DFT results

Q: What does r²SCAN give for trigonal Co1 Fe5 Hf1 Sc1 Zr1 (P$\bar{3}$m1, no. 164)?
A: The average vacancy-set energy is 2.73 eV.

Task: estimate the r2SCAN+rVV10 result for orthorhombic SrNb$_{2}$Se$_{4}$ (strontium niobium selenide) (Pbcm, no. 57).
Answer: modulus of elasticity in shear 38 GPa and elastic modulus 97 GPa